Relaxed structures from a DFT study of interstitial O near the interface of amorphous Al2O3 on amorphous InGa3Zn2O8

They can include metastable forms and reference structures, such as a clean host or a free molecule. Learned potentials proposed many of the starting structures, and made any amorphous part.

A periodic cell (Al52Ga30In10O159Zn20), relaxed in r2SCAN:
271
Lattice="11 0 0 0 11 0 0 0 25.3497" pbc="T T T"
Ga 8.362 3.839 0.225
O 7.881 9.348 0.228
O 0.29 9.876 0.278
In 2.522 3.868 0.432
Zn 7.603 0.316 0.701
Zn 3.615 0.625 0.675
O 5.653 7.159 0.756
Ga 9.602 9.046 0.914
Ga 5.551 5.199 0.959
Ga 3.423 7.308 1.006
O 3.694 5.439 1.135
O 8.957 5.399 1.133
O 5.804 3.142 1.209
In 10.978 6.141 1.203
O 1.505 7.686 1.178
O 8.977 2.742 1.608
O 3 2.249 1.658
Zn 10.921 2.833 1.683
O 3.315 10.025 1.688
O 0.376 0.954 1.775
Zn 1.461 9.668 1.893
O 6.286 0.298 2.132
O 9.012 10.507 2.144
O 0.789 4.426 2.297
O 9.871 7.731 2.286
Ga 6.019 2.026 2.617
O 6.005 5.439 2.8
Zn 8.308 6.304 2.758
O 3.93 7.756 2.773
Ga 10.321 0.321 3.171
O 7.293 7.904 3.164
Zn 8.678 3.511 3.309
Ga 5.627 7.226 3.311
Ga 2.804 1.964 3.438
Ga 3.859 9.774 3.427
In 7.303 9.949 3.412
O 0.399 9.766 3.592
O 4.632 2.48 3.861
Zn 4.773 4.516 3.914
O 1.004 6.677 3.866
Ga 10.744 8.004 3.899
O 7.253 2.312 3.975
O 2.871 0.281 4.059
Ga 1.252 4.769 4.056
O 9.953 1.743 4.335
O 8.713 5.112 4.277
O 5.449 9.703 4.329
Zn 2.846 7.085 4.401
O 1.706 2.881 4.552
O 3.09 5.125 4.677
O 3.037 8.875 5.042
O 8.592 10.529 4.991
O 5.112 7.12 5.133
Zn 1.675 10.274 5.12
Ga 8.261 1.374 5.282
O 9.954 7.808 5.511
Ga 5.468 2.355 5.564
O 5.885 4.177 5.632
O 0.479 4.639 5.798
Zn 10.67 2.842 5.867
Ga 4.793 8.829 5.971
O 6.605 1.058 6.178
In 7.793 4.907 6.164
Zn 4.776 5.788 6.422
O 8.707 2.793 6.535
In 2.41 3.841 6.504
Zn 10.741 6.268 6.595
In 8.768 9.095 6.563
O 3.997 2.408 6.715
O 0.618 10.313 6.651
O 6.661 8.902 6.926
O 4.46 10.45 6.966
O 1.319 7.074 7.384
O 0.924 2.45 7.475
O 9.129 5.72 7.453
Ga 6.237 10.742 7.532
Zn 1.561 0.603 7.669
O 3.566 5.079 7.745
O 6.269 5.926 7.675
Ga 0.803 8.766 7.713
O 4.128 8.015 7.84
O 8.111 10.459 8.121
O 9.163 0.471 8.322
O 10.036 8.646 8.268
Ga 4.396 1.948 8.441
In 7.978 2.327 8.554
Ga 3.769 9.762 8.604
O 6.097 1.28 8.731
Zn 2.793 6.692 8.675
In 6.068 7.767 8.785
O 3.112 0.749 8.879
O 1.933 9.542 8.921
Ga 5.43 4.823 9.007
Ga 0.374 2.775 9.245
O 7.12 4.061 9.297
Zn 8.746 5.202 9.254
O 5.518 9.813 9.44
O 9.652 3.281 9.557
O 4.452 3.317 9.662
O 1.59 4.017 9.854
Ga 9.463 7.979 9.851
O 0.276 1.004 9.951
O 4.846 6.3 10.004
O 7.731 7.414 9.954
Ga 9.64 0.142 10.18
Zn 1.935 0.056 10.356
O 9.986 6.302 10.412
Zn 6.23 0.303 10.551
O 2.047 6.953 10.597
O 8.129 1.107 10.681
Ga 3.056 3.397 10.846
O 9.839 9.491 10.984
In 0.685 5.45 11.204
O 3.054 9.814 11.291
O 2.486 1.784 11.531
In 9.132 2.728 11.702
Zn 7.876 6.377 11.709
Ga 4.468 6.374 11.807
Ga 2.215 8.312 11.859
O 5.309 1.04 12.081
O 10.995 3.578 12.09
O 3.553 4.7 12.065
O 8.194 4.541 12.183
O 6.107 6.942 12.418
Zn 3.651 0.204 12.525
O 10.258 1.055 12.74
Ga 1.039 1.569 12.729
Ga 9.891 9.107 12.86
O 3.499 7.495 12.967
O 8.526 7.867 12.968
O 0.662 8.36 12.992
O 0.678 5.683 13.308
Ga 6.205 1.878 13.409
O 1.929 0.058 13.46
O 8.046 2.152 13.646
Ga 6.768 8.267 13.555
O 5.997 3.69 13.684
Zn 4.115 4.125 13.777
O 6.601 10.061 13.782
Al 0.179 4.099 13.875
Al 7.824 4.135 13.858
O 1.367 2.78 14.022
Al 0.741 7.104 14.284
O 9.737 10.047 14.437
Ga 9.448 0.958 14.556
O 9.544 4.07 14.602
O 7.502 5.64 14.815
Al 3.768 7.532 14.805
O 4.22 5.727 15.003
O 5.541 1.379 15.122
O 5.784 7.641 15.095
O 3.408 9.335 15.076
Al 2.029 10.493 15.103
O 2.125 6.853 15.285
O 10.364 7.314 15.333
Al 6.502 10.862 15.319
O 3.325 3.445 15.508
Al 5.883 5.821 15.639
Al 8.809 6.514 15.725
Al 1.522 2.522 15.795
O 0.867 4.32 15.829
Al 2.564 5.161 15.845
O 8.097 0.387 15.911
O 10.565 1.926 15.853
O 2.342 0.961 16.024
Al 9.983 9.026 15.959
O 0.724 9.672 16.024
O 8.298 8.235 16.084
Al 4.835 2.717 16.165
Al 9.849 3.58 16.373
O 5.854 4.152 16.487
O 5.782 9.825 16.522
Al 6.632 8.236 16.746
Al 4.113 9.383 16.723
O 9.05 5.209 16.937
O 8.156 2.896 16.951
O 4.115 7.67 17.012
O 6.733 6.397 17.192
Al 7.377 4.449 17.366
Al 8.054 1.231 17.472
O 2.661 5.318 17.594
O 4.398 1.965 17.658
O 1.64 2.589 17.745
O 2.974 10.217 17.651
Al 1.224 9.644 17.753
Al 2.776 1.044 17.901
Al 2.948 6.992 18.142
O 10.274 9.143 18.082
O 10.422 3.49 18.176
O 1.489 7.979 18.225
O 6.63 0.638 18.328
Al 1.294 4.353 18.342
O 9.46 0.841 18.475
Al 0.024 1.824 18.522
O 6.949 8.564 18.469
O 0.997 0.234 18.564
O 0.223 5.75 18.58
Al 9.563 5.081 18.942
Al 7.346 6.859 18.939
Al 10.851 7.457 18.949
O 7.61 4.8 19.086
O 9.095 6.891 19.083
Al 5.229 1.578 19.207
Al 9.553 10.269 19.334
Al 6.475 10.085 19.386
O 3.487 0.96 19.664
O 4.822 9.366 19.651
O 3.551 6.807 19.77
O 6.062 2.927 20.124
O 1.987 4.25 20.062
O 6.057 6.456 20.095
O 0.576 1.911 20.233
O 8.062 10.105 20.226
Al 1.094 0.162 20.463
Al 6.245 4.714 20.527
O 5.804 0.479 20.618
Al 5.003 7.846 20.637
O 2.211 9.75 20.584
O 9.889 4.705 20.659
O 0.288 7.508 20.671
Al 3.884 10.495 20.667
Al 3.04 5.502 20.818
O 10.548 10.329 20.756
Al 1.41 3.032 21.241
O 4.466 4.609 21.389
Al 6.666 1.829 21.477
Al 0.138 5.832 21.525
Al 1.833 8.155 21.528
O 6.348 8.598 21.61
O 1.891 6.245 21.924
O 3.691 8.182 21.89
Al 7.713 9.575 21.887
O 8.351 2.339 21.956
O 7.287 4.877 22.03
Al 8.978 4.213 22.137
O 1.11 0.413 22.261
O 2.786 2.448 22.252
O 0.496 3.963 22.388
O 4.016 10.922 22.478
Al 10.732 10.177 22.579
Al 4.225 3.399 22.666
O 9.203 9.048 22.703
O 5.72 2.467 22.84
O 9.865 6.022 22.752
O 7.204 0.094 22.85
Al 2.583 0.819 23.044
O 0.925 8.834 23.03
Al 8.544 1.356 23.448
Al 6.667 5.745 23.456
O 5.093 6.37 23.451
Al 9.328 7.463 23.533
Al 4.3 7.889 23.491
Al 5.475 10.78 23.523
O 10.04 0.462 23.869
O 9.33 3.741 23.934
O 7.666 7.097 24.042
Al 0.096 3.932 24.066
O 5.468 9.122 24.155
O 4.109 3.474 24.427
O 2.967 7.991 24.638
O 2.164 0.532 24.695
Al 5.761 2.581 24.767
O 6.697 4.547 24.828
Al 1.143 8.372 24.772
O 5.174 0.853 24.884
O 7.598 1.905 24.856
O 0.987 5.135 24.976
O 10.356 7.682 24.963
O 0.556 2.566 25.088
Al 6.664 8.173 25.077
Al 0.458 0.725 25.237

A periodic cell (Al52Ga30In10O159Zn20, charge -2), relaxed in r2SCAN:
271
Lattice="11 0 0 0 11 0 0 0 25.3497" pbc="T T T"
Ga 8.361 3.937 0.24
O 7.866 9.378 0.16
O 0.287 9.92 0.253
In 2.503 3.932 0.414
Zn 7.582 0.345 0.7
Zn 3.619 0.699 0.668
O 5.68 7.184 0.751
Ga 9.576 9.108 0.907
Ga 5.537 5.264 0.973
Ga 3.323 7.355 1.04
O 3.671 5.498 1.135
O 5.748 3.227 1.195
O 8.901 5.514 1.155
In 10.938 6.189 1.23
O 1.451 7.69 1.182
O 2.942 2.308 1.633
O 8.976 2.876 1.619
O 3.266 10.112 1.687
O 0.302 0.943 1.797
Zn 10.922 2.835 1.76
Zn 1.385 10.115 1.933
O 8.966 10.579 2.024
O 6.249 0.418 2.129
O 0.763 4.48 2.321
O 9.83 7.814 2.312
Ga 6.056 2.156 2.625
O 5.969 5.533 2.82
Zn 8.272 6.419 2.812
O 3.9 7.85 2.76
O 7.245 8.035 3.162
Ga 10.1 0.373 3.292
Zn 8.752 3.695 3.347
Ga 5.595 7.323 3.313
Ga 2.817 2.057 3.422
Ga 3.815 9.866 3.431
In 7.237 10.077 3.436
O 0.344 9.894 3.607
O 4.619 2.567 3.839
O 7.266 2.554 3.93
Zn 4.745 4.608 3.937
O 0.936 6.751 3.905
Ga 10.734 8.144 3.89
O 2.802 0.37 4.022
Ga 1.281 4.835 4.065
O 9.989 2.042 4.229
O 8.629 5.284 4.375
Zn 2.777 7.221 4.365
O 5.386 9.851 4.369
O 1.793 2.999 4.564
O 3.08 5.287 4.679
O 8.708 10.85 4.665
O 2.96 9.001 5.039
O 5.102 7.316 5.127
Ga 8.243 1.57 5.235
Zn 1.608 10.443 5.153
Ga 5.341 2.442 5.592
O 10.089 8.038 5.582
O 5.719 4.264 5.676
O 0.475 4.673 5.787
Zn 10.64 2.89 5.886
O 6.551 1.161 6.003
Ga 4.665 8.969 6.035
In 7.612 4.94 6.27
Zn 4.59 6.021 6.383
Zn 10.74 6.289 6.409
O 8.683 2.976 6.476
In 2.379 3.838 6.571
O 0.555 10.46 6.657
O 3.936 2.405 6.78
In 8.583 8.286 6.923
O 6.739 9.054 7.111
O 4.601 10.523 7.096
O 8.97 6.189 7.293
O 0.876 2.503 7.439
O 1.123 7.135 7.443
Ga 6.489 10.911 7.408
O 6.12 6.198 7.567
Ga 0.592 8.855 7.609
O 3.485 5.188 7.731
O 8.405 0.388 7.791
O 4.019 8.109 7.776
Zn 1.415 0.613 7.912
Ga 4.366 1.825 8.496
In 7.931 2.35 8.514
O 9.884 8.941 8.464
O 7.033 4.171 8.646
Zn 2.664 6.863 8.661
Ga 3.674 9.877 8.704
O 6.046 1.155 8.774
Ga 5.278 4.897 8.786
O 1.812 9.484 8.826
O 3.028 0.724 8.988
In 5.927 7.87 8.958
Zn 8.674 5.407 9.144
Ga 0.244 2.785 9.192
O 9.593 3.526 9.395
Ga 9.188 10.911 9.443
O 10.948 0.865 9.549
O 4.429 3.347 9.57
O 1.527 4.003 9.793
O 7.673 7.067 9.814
O 5.13 9.596 9.837
O 4.791 6.278 9.973
Ga 9.181 8.218 10.146
O 7.952 9.701 10.121
O 8.197 1.296 10.417
Zn 1.016 10.363 10.412
O 9.914 6.453 10.477
O 2.038 6.926 10.628
Zn 6.423 10.946 10.574
Ga 3.035 3.445 10.767
In 0.592 5.485 11.099
O 10.387 9.438 11.107
O 2.646 9.824 11.258
O 2.495 1.908 11.586
In 9.165 2.584 11.644
Zn 7.977 6.26 11.71
Ga 4.534 6.332 11.784
O 10.968 3.572 11.943
Ga 2.209 8.227 11.949
O 5.38 0.921 11.974
O 3.592 4.694 12.04
Zn 3.579 0.255 12.105
O 8.218 4.413 12.177
O 6.194 6.882 12.387
Ga 1.144 1.575 12.81
O 10.344 1.14 12.866
O 8.605 7.898 12.854
Ga 10.052 9.101 12.885
O 3.599 7.479 12.952
O 0.789 8.323 13.209
Ga 6.183 1.781 13.336
O 0.589 5.652 13.291
O 2.022 0.105 13.486
Ga 6.843 8.242 13.492
O 8.032 2.063 13.632
O 5.994 3.603 13.675
Al 0.053 4.047 13.658
Zn 4.115 4.075 13.739
Al 7.828 4.017 13.847
O 6.67 10.021 13.775
O 1.29 2.883 14.089
Al 0.749 6.994 14.367
O 9.777 10.017 14.461
Ga 9.487 0.932 14.583
O 9.573 3.971 14.614
O 7.557 5.569 14.789
Al 3.814 7.479 14.78
O 4.277 5.676 14.994
O 5.567 1.327 15.099
O 5.831 7.598 15.059
O 3.406 9.26 15.093
Al 2.063 10.461 15.084
O 2.181 6.741 15.29
Al 6.544 10.831 15.297
O 10.382 7.247 15.416
O 3.354 3.399 15.496
Al 5.94 5.772 15.598
Al 1.501 2.493 15.843
Al 8.799 6.48 15.772
O 8.13 0.347 15.926
O 10.602 1.879 15.938
Al 2.652 5.093 15.897
O 2.346 0.933 16.036
Al 10.014 8.991 15.969
O 0.756 9.646 16.039
Al 4.874 2.667 16.13
O 8.31 8.215 16.072
O 0.94 4.272 16.174
Al 9.902 3.543 16.403
O 5.891 4.109 16.471
O 5.799 9.803 16.496
Al 6.63 8.207 16.715
Al 4.135 9.357 16.71
O 9.071 5.153 16.946
O 8.181 2.849 16.964
O 4.196 7.652 17.044
O 6.79 6.363 17.154
Al 7.4 4.395 17.367
Al 8.082 1.188 17.48
O 4.433 1.935 17.64
O 2.78 5.301 17.642
O 3.011 10.193 17.661
O 1.669 2.51 17.813
Al 1.261 9.62 17.756
Al 2.806 1.018 17.902
O 10.293 9.102 18.088
O 10.415 3.447 18.226
Al 1.288 4.34 18.202
Al 3.007 6.983 18.155
O 1.53 7.951 18.216
O 6.648 0.604 18.33
O 6.952 8.537 18.445
O 9.474 0.798 18.497
Al 0.046 1.787 18.539
O 1.004 0.18 18.596
O 0.232 5.735 18.554
Al 9.585 5.053 18.942
Al 7.358 6.837 18.919
Al 10.875 7.431 18.931
O 7.609 4.781 19.083
O 9.106 6.865 19.07
Al 5.25 1.554 19.198
Al 9.571 10.226 19.342
Al 6.489 10.056 19.373
O 3.522 0.938 19.66
O 4.844 9.351 19.676
O 3.558 6.826 19.804
O 1.95 4.257 20.033
O 6.064 2.917 20.114
O 6.06 6.45 20.074
O 8.069 10.06 20.223
O 0.568 1.874 20.262
Al 1.09 0.134 20.481
Al 6.241 4.707 20.509
O 5.83 0.47 20.622
O 2.221 9.738 20.596
O 9.885 4.711 20.67
O 0.306 7.495 20.656
Al 5.008 7.83 20.665
Al 3.893 10.482 20.679
Al 3.018 5.485 20.789
O 10.549 10.3 20.774
Al 1.389 3.048 21.216
O 4.457 4.606 21.362
Al 6.661 1.834 21.478
Al 0.145 5.832 21.526
Al 1.838 8.146 21.544
O 6.361 8.566 21.634
O 1.9 6.236 21.929
O 3.691 8.204 21.914
Al 7.705 9.575 21.895
O 8.34 2.357 21.968
O 7.273 4.891 22.018
Al 8.963 4.235 22.142
O 2.769 2.454 22.228
O 1.111 0.382 22.28
O 0.49 3.965 22.396
O 4.013 10.945 22.484
Al 4.206 3.407 22.646
Al 10.726 10.169 22.597
O 9.872 6.051 22.747
O 9.195 9.063 22.713
O 5.709 2.491 22.828
O 7.193 0.106 22.85
Al 2.573 0.838 23.047
O 0.91 8.815 23.044
Al 6.648 5.765 23.441
O 5.073 6.387 23.444
Al 8.519 1.37 23.46
Al 9.324 7.481 23.542
Al 4.282 7.908 23.52
Al 5.466 10.805 23.535
O 10.023 0.491 23.858
O 9.306 3.803 23.939
O 7.656 7.107 24.016
Al 0.072 3.959 24.074
O 5.453 9.146 24.158
O 4.085 3.511 24.402
O 2.142 0.605 24.703
O 2.953 8.041 24.663
Al 5.759 2.639 24.762
O 6.687 4.575 24.813
Al 1.12 8.411 24.819
O 5.162 0.903 24.872
O 7.579 1.936 24.858
O 0.949 5.17 24.982
O 10.323 7.723 24.982
O 0.505 2.602 25.111
Al 6.665 8.19 25.059
Al 0.413 0.776 25.222

A periodic cell (Al52Ga30In10O159Zn20, charge +2), relaxed in HSE06:
271
Lattice="11 0 0 0 11 0 0 0 25.3497" pbc="T T T"
Ga 8.391 3.757 0.135
O 7.861 9.36 0.23
O 0.276 9.861 0.248
In 2.595 3.899 0.358
Zn 7.493 0.297 0.699
Zn 3.613 0.706 0.688
O 5.938 7.119 0.948
Ga 9.583 9.069 0.897
Ga 5.631 5.209 0.971
Ga 3.265 7.259 1.039
O 3.752 5.46 1.108
O 5.835 3.186 1.216
O 8.912 5.302 1.192
In 10.905 6.129 1.18
O 1.429 7.676 1.206
O 9.147 2.671 1.458
Zn 0.11 2.829 1.587
O 0.441 0.925 1.689
O 2.968 2.346 1.704
Zn 1.462 9.742 1.847
O 3.302 10.174 1.811
O 9.003 10.48 2.159
O 6.394 0.463 2.304
O 9.857 7.75 2.295
O 0.67 4.493 2.389
Ga 6.145 2.21 2.702
Zn 8.274 6.453 2.673
O 3.896 7.781 2.721
O 5.996 5.429 2.876
Ga 10.339 0.356 3.048
Zn 8.924 3.741 2.96
Ga 5.612 7.261 3.158
O 7.269 7.955 3.307
Ga 2.825 2.059 3.485
Ga 3.837 9.956 3.524
In 7.295 9.976 3.48
O 0.397 9.816 3.568
O 4.683 2.585 3.91
Ga 10.707 8.081 3.915
O 7.452 2.689 3.955
Zn 4.694 4.63 3.962
O 0.971 6.755 4.025
Ga 1.202 4.854 4.112
O 8.991 5.237 4.107
O 2.857 0.425 4.218
O 10.067 1.716 4.269
Zn 2.861 7.152 4.362
O 5.419 9.799 4.42
O 1.716 2.979 4.602
O 3.046 5.187 4.771
O 2.957 8.965 5.032
O 8.531 10.657 5.016
Ga 8.339 1.499 5.143
O 5.022 7.209 5.087
Zn 1.562 10.343 5.119
O 10.03 8.055 5.611
Ga 5.364 2.49 5.653
O 5.905 4.285 5.73
In 7.943 4.521 5.66
Zn 10.884 2.755 5.751
O 0.461 4.693 5.881
Ga 4.63 8.859 5.962
O 6.625 1.258 6.084
Zn 10.777 6.415 6.415
O 8.852 2.785 6.468
Zn 5.017 5.949 6.481
In 2.43 3.986 6.58
In 9.056 9.567 6.738
O 0.571 10.298 6.725
O 3.954 2.494 6.812
O 7.862 6.755 6.86
O 4.517 10.449 7.005
O 8.846 5.739 7.233
O 7.054 9.266 7.349
Ga 6.283 10.897 7.324
O 0.97 2.528 7.47
O 6.678 6.463 7.526
O 1.314 7.032 7.476
Zn 1.408 0.645 7.774
O 3.819 5.144 7.789
O 4.283 8.037 7.814
Ga 0.832 8.742 7.78
O 8.833 0.304 8.109
O 10.078 8.784 8.43
Ga 4.344 1.863 8.488
In 7.985 2.265 8.471
O 6.069 1.202 8.684
Zn 2.881 6.796 8.705
Ga 3.82 9.791 8.673
O 3.061 0.667 8.872
O 6.963 4.096 8.871
In 6.157 7.969 9.002
O 2.026 9.394 8.965
Ga 5.235 4.684 9.107
Ga 0.285 2.809 9.212
Zn 8.611 5.223 9.313
O 9.555 3.342 9.461
O 0.194 0.93 9.684
O 5.381 9.759 9.749
Ga 9.524 0.021 9.824
O 4.37 3.178 9.763
O 1.57 3.97 9.849
O 4.959 6.28 9.965
O 7.834 7.191 9.96
Ga 9.525 7.929 9.951
O 10.194 6.251 10.148
Zn 1.842 0.025 10.364
Zn 6.234 0.337 10.601
O 8.157 1.123 10.557
O 2.297 6.877 10.715
Ga 2.95 3.302 10.932
O 9.725 9.518 10.972
In 0.728 5.431 11.203
O 2.931 9.824 11.352
O 2.345 1.69 11.53
In 9.123 2.643 11.722
Ga 4.26 6.423 11.735
Zn 7.677 6.352 11.835
O 10.927 3.598 12.044
O 3.517 4.66 12.047
Ga 2.166 8.326 11.959
O 5.255 1.077 12.094
O 8.127 4.505 12.114
O 5.93 7.059 12.341
Zn 3.649 0.142 12.568
O 10.24 1.059 12.801
Ga 1.025 1.458 12.852
O 8.395 7.913 12.926
O 0.547 8.303 12.943
Ga 9.79 9.127 12.858
O 3.414 7.495 13.055
O 0.677 5.653 13.286
Ga 6.155 1.885 13.443
O 1.936 0.001 13.546
Ga 6.637 8.314 13.543
O 8.003 2.135 13.605
O 5.978 3.699 13.682
Al 0.136 4.072 13.838
Al 7.801 4.12 13.83
Zn 4.115 4.179 13.791
O 6.504 10.104 13.799
O 1.344 2.782 14.014
Al 0.696 7.07 14.273
O 9.7 10.04 14.442
Ga 9.411 0.958 14.589
O 9.509 4.044 14.569
O 7.479 5.643 14.776
Al 3.716 7.519 14.886
O 4.19 5.731 15.041
O 5.501 1.397 15.147
O 5.768 7.64 15.108
O 3.395 9.324 15.125
Al 2.027 10.474 15.199
O 2.062 6.829 15.304
O 10.308 7.298 15.29
Al 6.452 10.879 15.353
O 3.29 3.453 15.512
Al 5.87 5.817 15.641
Al 8.757 6.514 15.737
O 10.542 1.925 15.847
Al 1.486 2.527 15.807
O 0.815 4.303 15.832
O 8.057 0.401 15.912
Al 2.514 5.148 15.863
Al 9.966 9.004 15.94
O 2.312 0.976 16.054
O 8.291 8.243 16.102
O 0.687 9.654 16.054
Al 4.793 2.735 16.19
Al 9.85 3.586 16.368
O 5.844 4.153 16.489
O 5.761 9.818 16.551
Al 6.63 8.237 16.749
Al 4.099 9.365 16.768
O 9.037 5.199 16.921
O 8.153 2.891 16.952
O 4.073 7.646 17.008
O 6.747 6.395 17.174
Al 7.373 4.436 17.361
Al 8.047 1.235 17.482
O 2.627 5.305 17.605
O 2.933 10.21 17.649
O 4.37 1.969 17.677
O 1.611 2.586 17.765
Al 1.18 9.626 17.789
Al 2.747 1.042 17.919
O 10.27 9.126 18.13
O 10.401 3.485 18.189
Al 2.92 6.973 18.157
O 6.62 0.642 18.336
O 1.472 7.965 18.254
Al 1.281 4.34 18.369
O 9.448 0.832 18.486
Al 0.007 1.821 18.55
O 6.932 8.549 18.475
O 0.982 0.227 18.589
O 0.214 5.732 18.627
Al 7.34 6.847 18.935
Al 9.553 5.063 18.957
Al 10.834 7.444 18.977
O 7.592 4.79 19.083
O 9.084 6.865 19.09
Al 5.211 1.572 19.212
Al 6.472 10.084 19.378
Al 9.546 10.264 19.352
O 3.48 0.943 19.676
O 4.827 9.359 19.67
O 3.557 6.802 19.775
O 6.027 2.93 20.14
O 2.025 4.236 20.065
O 6.06 6.455 20.106
O 8.048 10.08 20.235
O 0.582 1.903 20.256
Al 1.098 0.151 20.479
Al 6.245 4.714 20.524
O 5.799 0.474 20.621
O 2.221 9.739 20.619
O 9.877 4.678 20.676
O 0.274 7.496 20.694
Al 5.003 7.84 20.652
Al 3.894 10.491 20.681
Al 3.048 5.504 20.83
O 10.543 10.334 20.769
Al 1.448 3.021 21.234
O 4.478 4.639 21.447
Al 6.653 1.826 21.464
Al 0.148 5.807 21.522
Al 1.829 8.132 21.534
O 6.325 8.575 21.67
O 1.894 6.246 21.922
O 3.694 8.133 21.924
Al 7.7 9.55 21.893
O 8.33 2.318 21.954
O 7.275 4.872 22.035
Al 8.956 4.192 22.126
O 2.809 2.414 22.248
O 1.115 0.389 22.284
O 0.575 3.994 22.37
O 4.04 10.897 22.504
Al 4.244 3.362 22.649
Al 10.728 10.155 22.571
O 9.201 9.036 22.699
O 5.723 2.424 22.849
O 9.895 5.997 22.77
O 7.207 0.055 22.878
Al 2.599 0.788 23.038
O 0.909 8.807 23.038
Al 8.532 1.315 23.428
Al 6.671 5.744 23.462
Al 9.344 7.45 23.505
Al 4.287 7.902 23.535
Al 5.489 10.76 23.557
O 5.123 6.411 23.665
O 10.042 0.452 23.854
O 9.378 3.715 23.888
Al 0.135 3.938 24.025
O 7.693 7.084 24.025
O 5.448 9.113 24.235
O 4.141 3.444 24.414
O 2.202 0.5 24.697
O 2.941 7.994 24.69
O 7.606 1.906 24.84
Al 5.794 2.581 24.758
O 6.729 4.516 24.803
Al 1.103 8.364 24.77
O 5.237 0.835 24.949
O 0.649 2.558 25.006
O 0.989 5.111 25.025
O 10.326 7.662 24.977
Al 6.687 8.136 25.071
Al 0.473 0.715 25.153
